Compound, Case, Method, Remark, C_Q (e²qQ/h) of ¹⁷O [MHz]
amorphous InGaO_x (In/Ga = 3/1), "O atom (bonded to 4 In; 3.56 Å from the defect) at an O vacancy (charge +2; the missing O was bonded to 3 In; nearest metals In at 2.3 Å, In at 2.4 Å, In at 2.5 Å, In at 2.8 Å and Ga at 3.7 Å)", HSE06 on r2SCAN geometries, such values missed their lab check; a learned potential made the glass, 2.76